DFT results

crystal  symmetry  case  method  remark  surface energy per unit area [J/m^2]
Pb5SSe2Te2 (010)  Immm  9.3 Å thick  HSE  -  0.2
Ba2HoTaO6 (100)  I4/m  5.9 Å thick  GGA-PBEsol  -  1.0
CdHg2Se3 (010)  Cc  13.0 Å thick  Stillinger-Weber (force field)  -  0.7
Ti4SnC2Se (11-20)  P-6m2  6.4 Å thick  r²SCAN  -  2.1
Ge3Si2C  P3m1  (11-20) surface, 5.6 Å film  PET-OMAD-S (machine-learned potential)  -  0.8
TiRhPtZn  I-4m2  (100) surface, 4.0 Å film  r²SCAN  -  2.2
ordered Cd0.5Zn0.5S (100)  Pmn21  5.9 Å thick  PET-OMat-S+D3(BJ) (machine-learned potential)  -  0.6
Hf8Sn (100)  I4/mmm  9.5 Å thick  GGA-PBEsol  -  2.2
double perovskite La2NiPtO6 (010)  -  8.5 Å thick  GGA-PBEsol  doubtful  1.2
RhPt (100)  P4/nmm  10.9 Å thick  r2SCAN+SOC  doubtful: it includes the strain energy of another functional's geometry  2.4
MoIr2 (101)  I41/amd  7.6 Å thick  SevenNet-l3i5 (machine-learned potential)  -  2.9
AuAg3 (010)  Cmcm  9.9 Å thick  r²SCAN  -  0.9
Hf6PtSe2  P-62m  (10-10) surface, 6.4 Å film  PET-MAD-S 1.6 (machine-learned potential)  -  1.3
Cu4As  I4/m  (100) surface, 8.7 Å film  PET-OMat-S (machine-learned potential)  -  1.1
PbSnO3  C2/m  (100) surface, 12.5 Å film  r²SCAN  -  0.4
CaRuNiSi2  I-4m2  (100) surface, 5.9 Å film  BLYP  doubtful: it includes the strain energy of another functional's geometry  1.3
Hf5TaFe4 (110)  P4/mmm  8.8 Å thick  BEEF-vdW  doubtful: it includes the strain energy of another functional's geometry  2.3
FeSbSe (100)  P21/c  11.3 Å thick  PET-OMat-S (machine-learned potential)  -  0.9
Nb5Bi (100)  Cmmm  9.2 Å thick  AM05  doubtful: it includes the strain energy of another functional's geometry  1.9
AgAl (100)  P4/mmm  12.8 Å thick  SOGGA  doubtful: it includes the strain energy of another functional's geometry  1.2
SrMg5In6 (010)  Cmmm  21.2 Å thick  GGA-PBEsol  -  0.8
Ti2Ta2C3 (001)  C2/m  15.5 Å thick  rMS-RPBEl  doubtful: it includes the strain energy of another functional's geometry  2.3
B1 NaH (001)  -  14.3 Å thick  r²SCAN  -  0.3
Li2BaAs2 (100)  I4/mmm  9.0 Å thick  TM  doubtful: it includes the strain energy of another functional's geometry  0.9